Calculated properties

AlN, pair made of aluminum-site zinc and aluminum-site zinc, charge 0, spin 1, about Cs symmetry, nucleus: Al with 4 N at 1.87 to 1.90 Å, 2.91 Å from the atom with the most spin by HSE06 (remark: sensitive to the k-mesh) → ²⁷Al nuclear quadrupole coupling constant (NQCC) 4.33 MHz, EFG asymmetry parameter η 0.37, Voronoi spin population of the atom -0.003 electrons, atomic s spin population ρ_s (PAW sphere) -0.002 electrons, PAW-sphere p spin population of the atom -0.005 electrons, d-orbital spin population in the atom's PAW sphere 0.003 electrons